{"formula": "OH-terminated α-cristobalite SiO₂(101) with 4.9 single Si-OH groups per nm²", "case": "band of the symmetric C-H stretch of CH3 bonded to N (4 modes per cell) at the reacting site after the step O-H* + HfCp(NMe2)3 → O-Hf(C5H5)(NMe2)2* + HNMe2, simulation cell of 1.6 nm²", "xc": "r2SCAN+rVV10", "remark": "such values missed their lab check in r2SCAN+rVV10; the product may have lower forms", "min. harmonic freq. in the band [cm⁻¹]": 2945, "harmonic wavenumber of the highest mode in the band [cm⁻¹]": 2952}